Computed values

According to B2GP-PLYP-D3(BJ)//ωB97X-D3(BJ), the gas-phase ion-pair formation e⁻ + N2O → N2⁺ + O⁻ + e⁻ (parent molecule: nitrous oxide) (remark: not checked against measurements) has a minimum energy thermochemically required for the reaction at 0 K of 15.89 eV.
At the r²SCAN-D4//ωB97X-D3(BJ) level, the gas-phase dissociative electron attachment e⁻ + Ti(SH)4 → Ti(SH)3 + SH⁻ (remark: not checked against measurements) shows a minimum energy thermochemically required for the reaction at 0 K of 1.05 eV.
According to B2GP-PLYP-D3(BJ)//ωB97X-D3(BJ), the process e⁻ + C2F5CH2OH → CF3CF2CH2 + OH⁻ (dissociative attachment, gas phase) (parent molecule: 2,2,3,3,3-pentafluoro-1-propanol) (remark: not checked against measurements) has a minimum energy thermochemically required for the reaction at 0 K of 2.15 eV.
According to r²SCAN-D4//ωB97X-D3(BJ), the gas-phase dissociative ionization e⁻ + Al(nPr)Cl → AlCl + nPr⁺ (rearranged) + 2 e⁻ (remark: not checked against measurements) has a minimum energy thermochemically required for the reaction at 0 K of 8.64 eV.
At the PBE0-D3(BJ)//ωB97X-D3(BJ) level, electron-impact dissociative attachment of GeCl2I2 gas forming GeClI2 and Cl⁻ (remark: not checked against measurements) shows a minimum energy thermochemically required for the reaction at 0 K of -0.01 eV.
According to PBE0-D3(BJ)//ωB97X-D3(BJ), the gas-phase dissociative electron attachment e⁻ + AlH(SMe) → Al(SMe) + H⁻ (remark: not checked against measurements) has a minimum energy thermochemically required for the reaction at 0 K of 1.25 eV.
At the ωB97M-V//ωB97X-D3(BJ) level, the gas-phase dissociative electron attachment e⁻ + YH(vinyl)2 → YH(vinyl)⁻ + C2H3 (remark: not checked against measurements) shows a minimum energy thermochemically required for the reaction at 0 K of 2.91 eV.
According to PBE0-D3(BJ)//ωB97X-D3(BJ), the gas-phase dissociative ionization e⁻ + EtC≡CEt → CH3CHCCCH2CH3⁺ + H + 2 e⁻ (parent molecule: 3-hexyne) has a minimum energy thermochemically required for the reaction at 0 K of 10.63 eV.